Calculated properties

hcp Li (P63/mmc), (0001) surface, 10.0 Å film / revPBE (remark: doubtful: it includes the strain energy of another functional's geometry) / surface energy γ: 0.50 J m-2
zincblende gallium antimonide (110), 17.3 Å film / PET-OMat-S+D3(BJ) (machine-learned potential) / surface energy γ: 0.67 J m-2
ordered Mg0.8Cd0.2O (010) (Immm), 8.8 Å film / SevenNet-0 (machine-learned potential) / surface energy γ: 0.66 J m-2
chalcopyrite copper gallium diselenide (110), 4.0 Å film / PET-OMAD-S (machine-learned potential) / surface energy γ: 0.35 J m-2
ordered Ga0.6Al0.4P0.6As0.4 (11-20) (R3m), 3.9 Å film / DFT-LDA / surface energy γ: 0.77 J m-2
rock-salt YN (Fm-3m), (001) surface, 12.1 Å film / DFT-LDA (remark: doubtful: it includes the strain energy of another functional's geometry) / surface energy γ: 1.26 J m-2
Si3CGe2 (I-4m2), (100) surface, 5.5 Å film / DFT (PBE) / surface energy γ: 0.95 J m-2
TiMo (010) (Cmmm), 9.3 Å film / EAM (force field) / surface energy γ: 1.76 J m-2
beta-silicon nitride (0001), 4.4 Å film / PBE+D3 (remark: doubtful: it includes the strain energy of another functional's geometry) / surface energy γ: 3.06 J m-2 [experiment: Si3N4 (phase not stated): mean surface energy = 1.8 J/m² (powder, clean, not oxidised)]
ordered Mg0.6Zn0.4O (110) (I4/mmm), 8.5 Å film / rigid-ion Morse (force field) / surface energy γ: 1.06 J m-2
α-lead fluoride (001), 11.7 Å film / CHGNet 0.3.0 (machine-learned potential) / surface energy γ: 0.16 J m-2
Ag2Ni3Sn2 (Cm), (010) surface, 10.0 Å film / MACE-MPA-0 (machine-learned potential) / surface energy γ: 0.94 J m-2
TaSiAs (P4/nmm), (100) surface, 7.0 Å film / DFT (PBE) / surface energy γ: 1.88 J m-2
Ga3Al2NP4 (11-20) (R3m), 7.5 Å film / DFT (PBE) (remark: doubtful: it includes the strain energy of another functional's geometry) / surface energy γ: 0.58 J m-2
CuZr2 (110) (I4/mmm), 11.3 Å film / DFT-LDA (remark: doubtful: it includes the strain energy of another functional's geometry) / surface energy γ: 2.00 J m-2
B2 CoAl (Pm-3m), (110) surface, 6.0 Å film / DFT (PBEsol) / surface energy γ: 2.45 J m-2